AgCu₂FrSe₂ (C2/m, No. 12), +1% biaxial strain in the (010) plane by TM -> volume 30.6 Å³ per atom
MgSSeTeZn₂ (C2, No. 5) by PET-MAD-S 1.6 (machine-learned potential) -> transverse speed of sound in a polycrystal 2.372 km/s, elastic Debye temperature 271.1 K